Relaxed structures from a DFT study of Al(N(CH3)2)2F adsorbed on Al-terminated Ni2Al3(10-11)

They can include metastable forms and reference structures, such as a clean host or a free molecule. Learned potentials proposed many of the starting structures, and made any amorphous part.

A slab (Al61C4FH12N2Ni30), relaxed in rev-vdW-DF2 with the first 50 atoms held:
110
Lattice="11.7163 0 0 -5.5533 10.3166 0 0 0 25" pbc="T T F"
Al 5.361 1.13 6
Al 1.908 3.193 6
Al -1.546 5.256 6
Al 6.716 7.32 6
Al 3.262 9.383 6
Al 2.685 0.572 6.107
Al 8.154 1.882 6.054
Al -0.769 2.635 6.107
Al 4.7 3.946 6.054
Al 7.493 4.698 6.107
Al 1.246 6.009 6.054
Al 4.039 6.762 6.107
Al -2.208 8.072 6.054
Al 0.585 8.825 6.107
Al 6.055 10.136 6.054
Ni 9.837 0.777 7.418
Ni 6.383 2.841 7.418
Ni 2.929 4.904 7.418
Ni -0.524 6.967 7.418
Ni -3.978 9.031 7.418
Ni 7.162 0.221 7.528
Ni 3.708 2.284 7.528
Ni 0.254 4.348 7.528
Ni -3.2 6.411 7.528
Ni 5.063 8.474 7.528
Al 2.598 0.427 8.839
Al -0.856 2.49 8.839
Al 7.407 4.553 8.839
Al 3.953 6.617 8.839
Al 0.499 8.68 8.839
Al 5.391 1.179 8.892
Al 8.184 1.932 8.946
Al 1.937 3.243 8.892
Al 4.73 3.995 8.946
Al -1.517 5.306 8.892
Al 1.276 6.059 8.946
Al 6.746 7.369 8.892
Al -2.178 8.122 8.946
Al 3.292 9.433 8.892
Al 6.085 10.185 8.946
Ni 7.074 0.074 10.257
Ni 3.62 2.138 10.257
Ni 0.166 4.201 10.257
Ni -3.287 6.264 10.257
Ni 4.975 8.328 10.257
Ni 0.945 1.582 10.366
Ni 9.207 3.645 10.366
Ni 5.753 5.708 10.366
Ni 2.299 7.771 10.366
Ni -1.155 9.835 10.366
Al 4.651 3.849 11.649
Al 1.2 5.931 11.624
Al -2.269 7.982 11.649
Al 2.597 0.469 11.72
Al 5.419 1.226 11.744
Al 8.11 1.792 11.712
Al -0.867 2.471 11.735
Al 1.958 3.293 11.748
Al 7.445 4.573 11.72
Al -1.483 5.348 11.749
Al 3.958 6.642 11.689
Al 6.774 7.416 11.744
Al 0.518 8.697 11.689
Al 3.33 9.496 11.744
Al 5.997 10.054 11.712
Ni 5.664 5.546 13.107
Ni -1.256 9.679 13.107
Ni 3.01 5.007 13.246
Ni -0.472 7.087 13.246
Ni 2.162 7.542 13.208
Ni 0.821 1.392 13.277
Ni 6.428 2.912 13.255
Ni 9.098 3.446 13.278
Ni -3.937 9.103 13.255
Ni 9.921 0.918 13.563
Al 0.978 5.56 14.335
Al 5.23 1.168 14.424
Al -0.525 3.044 14.413
Al 2.119 3.107 14.411
Al -1.723 5.402 14.411
Al 4.151 6.867 14.415
Al 6.812 7.222 14.424
Al 0.625 8.973 14.415
Al 3.226 9.324 14.368
Al 2.706 0.543 14.485
Al 4.641 3.818 14.466
Al 7.457 4.703 14.486
Al -2.292 7.96 14.466
Al 7.841 1.635 14.633
Al 5.985 9.743 14.633
Al 10.044 1.125 15.998
F -0.767 2.64 16.295
N 8.329 1.619 16.692
N 5.741 10.167 16.691
H 1.206 1.219 16.856
H 8.762 3.701 16.859
H 4.279 8.652 17.03
H 2.136 9.929 17.028
C 0.78 0.358 17.387
C 8.206 2.917 17.389
H 7.143 3.216 17.445
H -4.006 9.882 17.442
C 7.598 0.608 17.486
H 6.522 0.854 17.527
H 5.927 8.213 17.526
C 5.2 9.044 17.486
H 0.534 0.672 18.417
H 8.599 2.848 18.42
H 7.992 0.571 18.518
H 4.982 9.374 18.518

A slab (Al61C4FH12N2Ni30), relaxed in rev-vdW-DF2 with the first 50 atoms held:
110
Lattice="11.7163 0 0 -5.5533 10.3166 0 0 0 25" pbc="T T F"
Al 5.361 1.13 6
Al 1.908 3.193 6
Al -1.546 5.256 6
Al 6.716 7.32 6
Al 3.262 9.383 6
Al 2.685 0.572 6.107
Al 8.154 1.882 6.054
Al -0.769 2.635 6.107
Al 4.7 3.946 6.054
Al 7.493 4.698 6.107
Al 1.246 6.009 6.054
Al 4.039 6.762 6.107
Al -2.208 8.072 6.054
Al 0.585 8.825 6.107
Al 6.055 10.136 6.054
Ni 9.837 0.777 7.418
Ni 6.383 2.841 7.418
Ni 2.929 4.904 7.418
Ni -0.524 6.967 7.418
Ni -3.978 9.031 7.418
Ni 7.162 0.221 7.528
Ni 3.708 2.284 7.528
Ni 0.254 4.348 7.528
Ni -3.2 6.411 7.528
Ni 5.063 8.474 7.528
Al 2.598 0.427 8.839
Al -0.856 2.49 8.839
Al 7.407 4.553 8.839
Al 3.953 6.617 8.839
Al 0.499 8.68 8.839
Al 5.391 1.179 8.892
Al 8.184 1.932 8.946
Al 1.937 3.243 8.892
Al 4.73 3.995 8.946
Al -1.517 5.306 8.892
Al 1.276 6.059 8.946
Al 6.746 7.369 8.892
Al -2.178 8.122 8.946
Al 3.292 9.433 8.892
Al 6.085 10.185 8.946
Ni 7.074 0.074 10.257
Ni 3.62 2.138 10.257
Ni 0.166 4.201 10.257
Ni -3.287 6.264 10.257
Ni 4.975 8.328 10.257
Ni 0.945 1.582 10.366
Ni 9.207 3.645 10.366
Ni 5.753 5.708 10.366
Ni 2.299 7.771 10.366
Ni -1.155 9.835 10.366
Al 8.094 1.813 11.64
Al -2.24 7.986 11.64
Al 6.003 10.049 11.633
Al 2.619 0.46 11.71
Al -0.836 2.525 11.71
Al 1.973 3.303 11.713
Al 4.63 3.857 11.71
Al 7.404 4.564 11.701
Al 1.202 5.905 11.71
Al 6.788 7.407 11.748
Al 0.509 8.683 11.701
Al 3.304 9.487 11.748
Al 5.424 1.225 11.768
Al -1.492 5.357 11.768
Al 3.978 6.659 11.768
Ni 9.875 0.884 13.242
Ni 0.823 1.378 13.169
Ni 9.108 3.458 13.181
Ni 5.653 5.533 13.21
Ni 2.193 7.6 13.209
Ni -3.902 9.114 13.242
Ni -1.273 9.659 13.181
Ni 6.382 2.971 13.326
Ni 2.984 4.995 13.28
Ni -0.409 7.028 13.326
Al 1.902 3.184 14.333
Al 5.25 1.192 14.448
Al 7.947 1.609 14.396
Al 7.604 4.814 14.409
Al -1.439 5.188 14.449
Al 6.728 7.321 14.427
Al -2.349 7.76 14.396
Al 0.636 8.978 14.409
Al 3.257 9.394 14.427
Al 5.877 9.839 14.39
Al 2.686 0.624 14.473
Al -0.724 2.661 14.473
Al 4.099 6.861 14.594
Al 4.577 3.873 14.74
Al 1.241 5.866 14.74
N 4.476 4.142 16.74
N 1.525 5.905 16.74
H 6.266 5.304 16.876
Al 3.515 5.885 16.863
H 1.699 8.032 16.873
H 2.91 2.733 17.086
H 1.027 3.86 17.086
H 6.488 3.546 17.165
H 0.047 7.395 17.163
C 5.815 4.407 17.334
C 1.124 7.211 17.331
H 4.529 2.147 17.512
C 3.872 3.035 17.521
C 0.836 4.85 17.521
H -0.257 5.007 17.511
H 5.73 4.588 18.417
H 1.324 7.223 18.415
F 3.761 6.298 18.492
H 3.72 3.348 18.569
H 1.184 4.865 18.569

A slab (Al61C4FH12N2Ni30), relaxed in rev-vdW-DF2 with the first 50 atoms held:
110
Lattice="11.7163 0 0 -5.5533 10.3166 0 0 0 25" pbc="T T F"
Al 5.361 1.13 6
Al 1.908 3.193 6
Al -1.546 5.256 6
Al 6.716 7.32 6
Al 3.262 9.383 6
Al 2.685 0.572 6.107
Al 8.154 1.882 6.054
Al -0.769 2.635 6.107
Al 4.7 3.946 6.054
Al 7.493 4.698 6.107
Al 1.246 6.009 6.054
Al 4.039 6.762 6.107
Al -2.208 8.072 6.054
Al 0.585 8.825 6.107
Al 6.055 10.136 6.054
Ni 9.837 0.777 7.418
Ni 6.383 2.841 7.418
Ni 2.929 4.904 7.418
Ni -0.524 6.967 7.418
Ni -3.978 9.031 7.418
Ni 7.162 0.221 7.528
Ni 3.708 2.284 7.528
Ni 0.254 4.348 7.528
Ni -3.2 6.411 7.528
Ni 5.063 8.474 7.528
Al 2.598 0.427 8.839
Al -0.856 2.49 8.839
Al 7.407 4.553 8.839
Al 3.953 6.617 8.839
Al 0.499 8.68 8.839
Al 5.391 1.179 8.892
Al 8.184 1.932 8.946
Al 1.937 3.243 8.892
Al 4.73 3.995 8.946
Al -1.517 5.306 8.892
Al 1.276 6.059 8.946
Al 6.746 7.369 8.892
Al -2.178 8.122 8.946
Al 3.292 9.433 8.892
Al 6.085 10.185 8.946
Ni 7.074 0.074 10.257
Ni 3.62 2.138 10.257
Ni 0.166 4.201 10.257
Ni -3.287 6.264 10.257
Ni 4.975 8.328 10.257
Ni 0.945 1.582 10.366
Ni 9.207 3.645 10.366
Ni 5.753 5.708 10.366
Ni 2.299 7.771 10.366
Ni -1.155 9.835 10.366
Al 4.66 3.856 11.638
Al 1.186 5.931 11.632
Al -2.249 7.987 11.631
Al 6.012 10.056 11.63
Al 2.615 0.444 11.71
Al 8.087 1.789 11.696
Al -0.852 2.51 11.707
Al 7.411 4.553 11.7
Al 3.952 6.639 11.698
Al 3.352 9.486 11.704
Al 5.409 1.222 11.8
Al 1.959 3.285 11.765
Al -1.498 5.338 11.778
Al 6.768 7.404 11.775
Al 0.532 8.731 11.76
Ni 0.841 1.394 13.176
Ni 9.091 3.455 13.235
Ni 2.991 4.981 13.244
Ni 5.634 5.549 13.164
Ni 2.154 7.569 13.205
Ni -1.256 9.621 13.213
Ni 9.869 0.899 13.258
Ni 6.468 2.913 13.29
Ni -0.482 7.045 13.271
Ni -3.958 9.111 13.256
Al 3.145 9.432 14.311
Al 4.58 3.715 14.409
Al 7.518 4.804 14.428
Al 1.078 5.682 14.385
Al 4.06 6.869 14.433
Al -2.418 7.762 14.372
Al 5.833 9.859 14.382
Al 2.705 0.591 14.458
Al 5.311 1.129 14.513
Al -0.693 2.706 14.454
Al 1.96 3.138 14.46
Al -1.554 5.229 14.48
Al 6.66 7.319 14.494
Al 8.06 1.7 14.699
Al 0.568 8.789 14.664
N 7.979 1.588 16.713
N 0.591 8.841 16.677
Al 6.305 0.507 16.783
H -1.519 9.103 16.848
H 9.424 0.038 16.939
H 6.773 3.334 16.921
H 2.627 8.266 16.928
H -0.946 7.422 17.122
H 8.521 3.59 17.228
H 1.45 6.962 17.238
H 10.027 1.67 17.332
C -0.716 8.49 17.292
C 9.149 0.999 17.4
C 7.678 2.889 17.366
C 1.637 8.047 17.356
F 5.815 0.784 18.385
H 7.494 2.751 18.443
H 1.654 8.274 18.436
H -0.703 8.69 18.375
H 8.926 0.833 18.468

A slab (Al61C4FH12N2Ni30), relaxed in rev-vdW-DF2 with the first 50 atoms held:
110
Lattice="11.7163 0 0 -5.5533 10.3166 0 0 0 25" pbc="T T F"
Al 5.361 1.13 6
Al 1.908 3.193 6
Al -1.546 5.256 6
Al 6.716 7.32 6
Al 3.262 9.383 6
Al 2.685 0.572 6.107
Al 8.154 1.882 6.054
Al -0.769 2.635 6.107
Al 4.7 3.946 6.054
Al 7.493 4.698 6.107
Al 1.246 6.009 6.054
Al 4.039 6.762 6.107
Al -2.208 8.072 6.054
Al 0.585 8.825 6.107
Al 6.055 10.136 6.054
Ni 9.837 0.777 7.418
Ni 6.383 2.841 7.418
Ni 2.929 4.904 7.418
Ni -0.524 6.967 7.418
Ni -3.978 9.031 7.418
Ni 7.162 0.221 7.528
Ni 3.708 2.284 7.528
Ni 0.254 4.348 7.528
Ni -3.2 6.411 7.528
Ni 5.063 8.474 7.528
Al 2.598 0.427 8.839
Al -0.856 2.49 8.839
Al 7.407 4.553 8.839
Al 3.953 6.617 8.839
Al 0.499 8.68 8.839
Al 5.391 1.179 8.892
Al 8.184 1.932 8.946
Al 1.937 3.243 8.892
Al 4.73 3.995 8.946
Al -1.517 5.306 8.892
Al 1.276 6.059 8.946
Al 6.746 7.369 8.892
Al -2.178 8.122 8.946
Al 3.292 9.433 8.892
Al 6.085 10.185 8.946
Ni 7.074 0.074 10.257
Ni 3.62 2.138 10.257
Ni 0.166 4.201 10.257
Ni -3.287 6.264 10.257
Ni 4.975 8.328 10.257
Ni 0.945 1.582 10.366
Ni 9.207 3.645 10.366
Ni 5.753 5.708 10.366
Ni 2.299 7.771 10.366
Ni -1.155 9.835 10.366
Al 4.651 3.863 11.639
Al 1.187 5.93 11.617
Al -2.249 7.99 11.63
Al 5.999 10.054 11.625
Al 2.616 0.438 11.708
Al 8.098 1.778 11.694
Al -0.856 2.488 11.684
Al 7.406 4.552 11.699
Al 3.956 6.636 11.696
Al 5.411 1.244 11.753
Al 1.955 3.279 11.777
Al -1.502 5.334 11.772
Al 6.771 7.405 11.766
Al 0.526 8.729 11.757
Al 3.325 9.47 11.784
Ni 0.844 1.388 13.165
Ni 9.116 3.485 13.182
Ni 5.636 5.55 13.166
Ni -0.498 7.008 13.239
Ni 2.156 7.572 13.2
Ni -3.956 9.112 13.239
Ni 9.867 0.888 13.271
Ni 6.472 2.898 13.319
Ni 2.995 4.977 13.251
Ni -1.244 9.63 13.261
Al 1.051 5.626 14.342
Al 2.711 0.599 14.449
Al -0.658 2.743 14.4
Al 4.58 3.695 14.398
Al 7.525 4.814 14.425
Al 4.056 6.864 14.435
Al -2.427 7.756 14.363
Al 5.847 9.864 14.38
Al 5.405 1.09 14.462
Al 1.983 3.116 14.494
Al -1.576 5.233 14.496
Al 6.655 7.328 14.476
Al 3.146 9.422 14.482
Al 0.51 8.632 14.63
Al 8.171 1.85 14.669
Al 7.117 0.036 16.386
F 5.549 0.98 16.423
N 0.589 8.685 16.733
N 8.146 1.659 16.771
H 9.961 0.56 16.904
H 2.388 7.562 16.882
H 6.539 3.034 17.031
H -1.378 9.479 16.955
H 0.885 6.598 17.079
H 10.135 2.321 17.191
H -1.238 7.717 17.248
C 1.371 7.568 17.301
C 9.485 1.441 17.358
H 8.159 3.693 17.404
C -0.741 8.695 17.383
C 7.514 2.799 17.474
H 9.408 1.276 18.449
H 1.444 7.664 18.399
H 7.368 2.565 18.544
H -0.643 8.876 18.469

A slab (Al61C4FH12N2Ni30), relaxed in rev-vdW-DF2 with the first 50 atoms held:
110
Lattice="11.7163 0 0 -5.5533 10.3166 0 0 0 25" pbc="T T F"
Al 5.361 1.13 6
Al 1.908 3.193 6
Al -1.546 5.256 6
Al 6.716 7.32 6
Al 3.262 9.383 6
Al 2.685 0.572 6.107
Al 8.154 1.882 6.054
Al -0.769 2.635 6.107
Al 4.7 3.946 6.054
Al 7.493 4.698 6.107
Al 1.246 6.009 6.054
Al 4.039 6.762 6.107
Al -2.208 8.072 6.054
Al 0.585 8.825 6.107
Al 6.055 10.136 6.054
Ni 9.837 0.777 7.418
Ni 6.383 2.841 7.418
Ni 2.929 4.904 7.418
Ni -0.524 6.967 7.418
Ni -3.978 9.031 7.418
Ni 7.162 0.221 7.528
Ni 3.708 2.284 7.528
Ni 0.254 4.348 7.528
Ni -3.2 6.411 7.528
Ni 5.063 8.474 7.528
Al 2.598 0.427 8.839
Al -0.856 2.49 8.839
Al 7.407 4.553 8.839
Al 3.953 6.617 8.839
Al 0.499 8.68 8.839
Al 5.391 1.179 8.892
Al 8.184 1.932 8.946
Al 1.937 3.243 8.892
Al 4.73 3.995 8.946
Al -1.517 5.306 8.892
Al 1.276 6.059 8.946
Al 6.746 7.369 8.892
Al -2.178 8.122 8.946
Al 3.292 9.433 8.892
Al 6.085 10.185 8.946
Ni 7.074 0.074 10.257
Ni 3.62 2.138 10.257
Ni 0.166 4.201 10.257
Ni -3.287 6.264 10.257
Ni 4.975 8.328 10.257
Ni 0.945 1.582 10.366
Ni 9.207 3.645 10.366
Ni 5.753 5.708 10.366
Ni 2.299 7.771 10.366
Ni -1.155 9.835 10.366
Al 8.118 1.799 11.638
Al 4.646 3.856 11.626
Al -2.249 7.979 11.642
Al 5.997 10.051 11.632
Al 2.614 0.46 11.706
Al -0.833 2.535 11.737
Al 1.971 3.294 11.733
Al 7.419 4.562 11.691
Al 1.175 5.912 11.701
Al 3.947 6.627 11.685
Al 0.495 8.669 11.71
Al 5.422 1.213 11.765
Al -1.5 5.341 11.829
Al 6.77 7.412 11.764
Al 3.311 9.467 11.776
Ni 5.642 5.535 13.134
Ni 0.829 1.403 13.152
Ni 6.424 2.912 13.242
Ni 9.11 3.469 13.245
Ni 2.201 7.606 13.201
Ni -3.927 9.118 13.241
Ni -1.272 9.68 13.164
Ni 9.888 0.851 13.264
Ni 2.965 5.002 13.258
Ni -0.439 6.986 13.397
Al 7.958 1.573 14.39
Al 1.887 3.178 14.403
Al 4.54 3.707 14.381
Al 7.468 4.747 14.408
Al 4.133 6.853 14.417
Al -2.343 7.856 14.389
Al 0.623 8.948 14.425
Al 5.909 9.858 14.414
Al 2.683 0.633 14.475
Al 5.288 1.144 14.475
Al -0.724 2.626 14.526
Al 6.754 7.282 14.471
Al 3.269 9.362 14.485
Al -1.641 5.249 14.659
Al 1.276 5.905 14.675
Al 0.085 4.233 16.691
N -1.695 5.023 16.726
N 1.39 5.722 16.68
H 9.333 2.997 16.766
H 2.878 4.186 16.838
H 0.324 7.557 16.913
H 8.061 4.228 17.038
H -1.538 7.128 17.033
H 3.495 5.852 17.053
C 9.119 3.967 17.242
C 2.644 5.174 17.261
H -3.115 6.429 17.439
C 1.121 6.986 17.406
H 2.028 7.615 17.399
C -2.026 6.251 17.477
F 0.338 3.423 18.151
H 9.249 3.848 18.331
H 2.535 5.058 18.351
H -1.721 6.169 18.535
H 0.834 6.796 18.455
